Computed values

Task: estimate the GGA-PBEsol result for TiRuPtAl(110) [No. 99] (film 4.4 angstroms in thickness).
Answer: γ_surf 1.9 J/m²

Task: estimate the HSE06 result for the (001) surface of Mn2CuAs2O8 [P-1] (12.3 Å film).
Answer: E_vac − E_VBM 7.0 eV

Q: What does r²SCAN give for the (101) surface of BaRh2Ge2 [I4/mmm] (3.9 Å film) (remark: doubtful)?
A: The DOS within ~0.2 eV of E_F is 0.576 states/eV per atom.

Task: estimate the SG4 result for Cs₂SrSn₂Se₄(010) [No. 12] (film 4.2 angstroms in thickness) (remark: doubtful: the cells may differ in a second way, such as a distortion that only some of them made, so their differences needn't come from the stated change).
Answer: electron affinity (EA) 2.9 eV

Q: What does r²SCAN+D3(BJ)-ATM give for a neutral Mg monovacancy (next to 8 Ca and 6 Mg) in Ca₃Mg₂Al [No. 10] (cell size N_atoms = 48)?
A: The DOS within ~0.4 eV of E_F is 0.654 states/eV per atom.

Task: estimate the r²SCAN result for Ti₂Ni₃Si₄(112̄0) [No. 164] (film 5.7 angstroms in thickness).
Answer: mean nearest-neighbour distance 2.305 Å, film thickness measured between the outermost atomic centers 4.061 Å and separation of the closest pair of atoms 2.264 Å

Q: What does PET-OMat-S (machine-learned potential) give for Ta replacing Ti in Ti₃Pd [No. 223] (1-in-24 replacement)?
A: The ΔE_sub is 0.2 eV.

Task: estimate the r²SCAN result for Zr replacing Hf in LaScHfPt₂ [No. 119] (Zr doping level: 20%).
Answer: DOS within ~0.4 eV of E_F 0.820 states/eV per atom